First-principles data

When Na2SO4 (Fddd) is measured, the formation enthalpy is -330.9 kcal/mol, or -2.05 eV/atom (orthorhombic). PBE predicts that thenardite (Na2SO4) (space group Fddd) has a formation energy per atom of -1.78 eV atom⁻¹. PBE+D3(BJ) gives a (10-10) slab of Ge3Si (space group P6_3mc) (6.8-Å-thick slab passivated with hydrogen) an ionization potential (IP) of 4.53 eV. r2SCAN+SOC gives a neutral Zr-site vacancy in ZrTa2C3 (space group P-3m1) (supercell of 24 atoms) a near-Fermi-level density of states (DOS, window half-width ≈ 0.4 eV) of 0.239 states/eV per atom. PBEsol gives IrPtSi2 (space group P2_1/m) a near-Fermi-level density of states (DOS, window half-width ≈ 0.2 eV) of 0.132 states/eV per atom.